Computed values

orthorhombic Ca3In2O6 in Pmc21, orthorhombic
functional: r²SCAN
ρ_calc: 5.08 g/cm³
energy above the convex hull of competing phases: 30 meV/atom
cohesive energy Ec: 5.14 eV atom⁻¹

tetragonal CuInSnSe4 in I-4, tetragonal
functional: r2SCAN+rVV10
ρ_calc: 5.52 g/cm³
energy above the convex hull of competing phases: 14 meV/atom
cohesive energy Ec: 3.49 eV atom⁻¹
observed: CuInSnSe4 (tetragonal): density = 5.58 g/cm³ (calculated from X-ray cell)

tetragonal ZnInGeAs3 in I-42d, tetragonal, without spin polarization
functional: r²SCAN
ρ_calc: 5.41 g/cm³
cohesive energy Ec: 2.98 eV atom⁻¹

orthorhombic Sc3AuN in Imma, orthorhombic
functional: r²SCAN
ρ_calc: 6.82 g/cm³
energy above the convex hull of competing phases: -31 meV/atom
cohesive energy Ec: 5.39 eV atom⁻¹
density of states at the Fermi level: 0.73 per eV per atom

hexagonal CeMgAg in P-62m, hexagonal
functional: r²SCAN
ρ_calc: 5.89 g/cm³
energy above the convex hull of competing phases: -27 meV/atom
cohesive energy Ec: 3.05 eV atom⁻¹
density of states at the Fermi level: 0.87 per eV per atom

monoclinic Mg2VO3 in C2/m, monoclinic
functional: r2SCAN+U
ρ_calc: 4.28 g/cm³
energy above the convex hull of competing phases: 0 meV/atom

tetragonal Pt5HgP in P4/mmm, tetragonal
functional: r²SCAN
ρ_calc: 18.00 g/cm³
energy above the convex hull of competing phases: -5 meV/atom
cohesive energy Ec: 4.86 eV atom⁻¹
density of states at the Fermi level: 0.39 per eV per atom

orthorhombic Nd2Pt3Sn5 in Cmc21, orthorhombic
functional: r²SCAN
ρ_calc: 10.81 g/cm³
energy above the convex hull of competing phases: -3 meV/atom
density of states at the Fermi level: 0.26 per eV per atom

YMgZn4 in P6/mmm
functional: r²SCAN
ρ_calc: 5.70 g/cm³
energy above the convex hull of competing phases: 0 meV/atom
cohesive energy Ec: 2.28 eV atom⁻¹
density of states at the Fermi level: 0.48 per eV per atom

orthorhombic RbAgHfSe3 in Cmcm, orthorhombic
functional: r2SCAN+rVV10
ρ_calc: 6.50 g/cm³
energy above the convex hull of competing phases: 48 meV/atom
cohesive energy Ec: 4.33 eV atom⁻¹

orthorhombic PrScS3 in Pnma, orthorhombic
functional: r2SCAN+rVV10
ρ_calc: 4.20 g/cm³
energy above the convex hull of competing phases: -15 meV/atom

hexagonal FeBrCl in P63mc, hexagonal
functional: r2SCAN+rVV10
ρ_calc: 4.11 g/cm³
energy above the convex hull of competing phases: 8 meV/atom
cohesive energy Ec: 3.47 eV atom⁻¹

trigonal CaLa2C in P-3m1, trigonal
functional: r²SCAN
ρ_calc: 4.31 g/cm³
cohesive energy Ec: 4.54 eV atom⁻¹

cubic Gd3YO6 in Ia-3, cubic
functional: r²SCAN
ρ_calc: 7.02 g/cm³
energy above the convex hull of competing phases: -1 meV/atom
cohesive energy Ec: 7.07 eV atom⁻¹

orthorhombic Hg5Pb in Pmmn, orthorhombic
functional: PBEsol
ρ_calc: 13.67 g/cm³
energy above the convex hull of competing phases: 2 meV/atom
density of states at the Fermi level: 0.35 per eV per atom

orthorhombic Zr2Rh3Pd3 in Pmmm, orthorhombic
functional: r²SCAN
ρ_calc: 10.80 g/cm³
energy above the convex hull of competing phases: 42 meV/atom
cohesive energy Ec: 5.76 eV atom⁻¹
density of states at the Fermi level: 0.77 per eV per atom

tetragonal Cu3Ga3SiSe8 in P-4, tetragonal
functional: r²SCAN
ρ_calc: 5.23 g/cm³
energy above the convex hull of competing phases: 6 meV/atom
cohesive energy Ec: 3.57 eV atom⁻¹

K2ZrGe2O7 in C2/c
functional: r²SCAN
ρ_calc: 4.08 g/cm³
energy above the convex hull of competing phases: -43 meV/atom
cohesive energy Ec: 5.35 eV atom⁻¹

monoclinic Cu2ZnSiSe3S in Cm, monoclinic
functional: r²SCAN
ρ_calc: 5.02 g/cm³
energy above the convex hull of competing phases: 10 meV/atom
cohesive energy Ec: 3.59 eV atom⁻¹

monoclinic YSbO4 in P21/c, monoclinic
functional: r²SCAN
ρ_calc: 6.07 g/cm³
energy above the convex hull of competing phases: -62 meV/atom
cohesive energy Ec: 5.60 eV atom⁻¹

rhombohedral Sc2GeTe4 in R-3m, rhombohedral
functional: r2SCAN+rVV10
ρ_calc: 5.49 g/cm³
energy above the convex hull of competing phases: 76 meV/atom
cohesive energy Ec: 4.19 eV atom⁻¹

cubic W3Al in Pm-3n, cubic
functional: r²SCAN
ρ_calc: 15.66 g/cm³
energy above the convex hull of competing phases: -13 meV/atom
cohesive energy Ec: 6.97 eV atom⁻¹
density of states at the Fermi level: 0.39 per eV per atom

trigonal dihafnium sulfide in P-3m1, trigonal
functional: r²SCAN
ρ_calc: 11.15 g/cm³
energy above the convex hull of competing phases: 30 meV/atom
cohesive energy Ec: 6.37 eV atom⁻¹
density of states at the Fermi level: 0.24 per eV per atom
observed: Hf2S (P63/mmc): density = 11 g/cm³ (x-ray)

KSbO3-type Bi3Ru3O11
functional: r²SCAN
ρ_calc: 9.10 g/cm³
energy above the convex hull of competing phases: -7 meV/atom
cohesive energy Ec: 4.59 eV atom⁻¹
density of states at the Fermi level: 0.21 per eV per atom
observed: density = 8.8 g/cm³ (Bi3GaSb2O11 type, directly measured, not X-ray density)

tetragonal Al2TeSe2 in I41md, tetragonal
functional: r2SCAN+rVV10
ρ_calc: 4.00 g/cm³
energy above the convex hull of competing phases: -15 meV/atom
cohesive energy Ec: 3.93 eV atom⁻¹

BeZnGe2As4 in I-4
functional: r²SCAN
ρ_calc: 5.09 g/cm³
energy above the convex hull of competing phases: 9 meV/atom
cohesive energy Ec: 3.28 eV atom⁻¹

monoclinic Au2Ta4O11 in Cc, monoclinic
functional: r²SCAN
ρ_calc: 10.23 g/cm³
energy above the convex hull of competing phases: 148 meV/atom
cohesive energy Ec: 6.52 eV atom⁻¹

orthorhombic CdTi2O5 in Cmcm, orthorhombic
functional: r²SCAN
ρ_calc: 4.81 g/cm³
energy above the convex hull of competing phases: 50 meV/atom
cohesive energy Ec: 5.87 eV atom⁻¹

orthorhombic GaNbI8 in Cmcm, orthorhombic
functional: r2SCAN+U
ρ_calc: 4.47 g/cm³
energy above the convex hull of competing phases: -4 meV/atom

cubic ScHfTi6N8 in Fm-3m, cubic
functional: r²SCAN
ρ_calc: 6.46 g/cm³
energy above the convex hull of competing phases: 48 meV/atom
cohesive energy Ec: 6.74 eV atom⁻¹
density of states at the Fermi level: 0.42 per eV per atom

Ga2GeS in I-42d
functional: r²SCAN
ρ_calc: 4.59 g/cm³
energy above the convex hull of competing phases: 9 meV/atom
cohesive energy Ec: 3.50 eV atom⁻¹

orthorhombic YNiAl4 in Cmcm, orthorhombic
functional: PBEsol
ρ_calc: 4.19 g/cm³
energy above the convex hull of competing phases: -12 meV/atom
density of states at the Fermi level: 0.35 per eV per atom